First-principles data

| Compound | Space group | System | Theory | Remark | Result |
|---|---|---|---|---|---|
| Ta3W3N4 | P4mm | - | optB88-vdW | - | density of states within about 0.2 eV of the Fermi level 0.300 states/eV per atom |
| Ca2 N2 Zn1 | I4/mmm | -2.4% [110] uniaxial strain | GGA-PBE | doubtful | static dielectric constant 15.9 |